First-principles data

Ta4NbVN6 in P-6 (1 + 1 superlattice) was studied in LDA, where its computed energy gap equals 0.00 eV.